Simulation summary

* Ga5La3O14Sn [#143]: r2SCAN density 6.00 g/cm³, energy above competing phases -3 meV/atom, cohesive energy 5.65 eV/atom